| crystal | space group | system | method | mass density [g/cm3] | average nearest-neighbor distance [Å] | a [Å] | cell parameter along the b axis [Å] | unit-cell parameter c [Å] |
|---|---|---|---|---|---|---|---|---|
| TiHfSr2O6 | Amm2 | starting from the monoclinic Cm structure | r²SCAN | 6.295 | 2.078 | 7.951 | 5.724 | 5.768 |